Al3Sc (Pm-3m), randomly placed Ag atoms on Al sites, 2.9 per 100 lattice sites, or 4% of the Al sites, atoms at rest, averaged over directions by r²SCAN + Kubo-Greenwood on PBEsol geometries -> residual resistivity 15.1 μΩ cm, residual resistivity per defect concentration 5.2 μΩ cm per % of sites
β-Si3N4 (P63/m), Ag on Si's site, charge +1, spin 2, about Cs symmetry, nucleus: N with 2 Si at 1.69 to 1.71 Å and 1 Ag at 2.02 Å, 3.35 Å from the atom with the most spin, mean of 2 alike by r²SCAN on HSE06 geometries (remark: the ground state is unsure; in a test radical the isotropic part was over 25% off the all-electron value) -> isotropic ¹⁴N hyperfine coupling a 8.49 MHz, axial ¹⁴N hyperfine coupling b (A∥ = a + 2b) 4.05 MHz